First-principles data

Within SevenNet-l3i5 (machine-learned potential), Ni3CuAl4 in R-3m (+1% biaxial strain in the (0001) plane) is found to have an energy relative to the unstrained cell of 2.149 meV/atom and a mean in-plane stress, positive in tension of 2.766 GPa.
Within PBE, ε-silver vanadium oxide in No. 12 (ε_[001] = +3%, uniaxial) is found to have an energy relative to the unstrained cell of 1.446 meV/atom and a uniaxial stress, positive in tension of 1.328 GPa.